{"compound": "As6Hf4O24Sr", "space_group": "R-3, rhombohedral", "method": "DFT-r2SCAN", "elastic shear modulus [GPa]": 39.2, "Young modulus [GPa]": 93.5, "Poisson's coefficient ν": 0.19, "theoretical density [g cm⁻³]": 4.92, "B [GPa]": 46.9, "Ranganathan–Ostoja-Starzewski anisotropy index": 0.94}
{"compound": "elemental tin (Sn)", "space_group": "Fm-3m, cubic", "method": "DFT-r2SCAN", "Sn-5s N(EF) per eV per Sn atom": 0.084, "Sn-5p N(EF) per eV per Sn atom": 0.41}